Q: What does r2SCAN+rVV10 give for trigonal ordered MoS₀.₅Te₁.₅ in No. 164 ((0001) biaxial strain, ε = -1%)?
A: The energy relative to the unstrained structure is 2.690 meV/atom and the average in-plane stress (tensile positive) is -1.857 GPa.

Q: What does PBEsol give for CsLiSe in P-6m2 (remark: doubtful)?
A: The directionally averaged hole effective mass (harmonic mean) is 1.149 m_0.

Q: What does HISS give for trigonal In₃Al₃NP₅ in No. 156?
A: The computed energy band gap is 0.7 eV.

Task: estimate the BEEF-vdW result for tetragonal YSc₂InN in No. 123.
Answer: atomic volume 20 Å^3/atom